| crystal | symmetry | system | theory | remark | result |
|---|---|---|---|---|---|
| PtIn7 | Fm-3m | - | MACE-MPA-0 (machine-learned potential) | without LO-TO splitting | highest optical phonon frequency at Γ 134 cm^-1 |
| rhombohedral MoNi$_4$ | #166 | using the MoPd$_4$ cell parameters | MACE-MPA-0 (machine-learned potential) | - | elastic modulus C$_{11}$ 37.32 GPa; elastic modulus C$_{12}$ 9.24 GPa; elastic modulus C$_{13}$ -39.66 GPa; elastic modulus C$_{33}$ -41.71 GPa; elastic modulus C$_{44}$ 14.76 GPa |
| triclinic MoPbSe$_4$ | #2 | - | PET-OMat-S (machine-learned potential) | doubtful: it relaxed to a cell whose proportions differ from the given one's by over 8% | isotropic shear modulus μ (Hill approximation) 8.59 GPa; VRH Young's modulus 22.70 GPa; ν$_H$ 0.321; longitudinal wave speed c$_L$ in a polycrystal 2.273 km/s; speed of sound (shear waves, polycrystal) 1.168 km/s; elastic Debye temperature θ$_D$ 129.5 K |
| tetragonal Li$_3$MgPd$_{18}$Re$_2$ | #107 | - | PBEsol | - | average DOS within approximately ±0.4 eV of the Fermi level 0.942 states/eV per atom |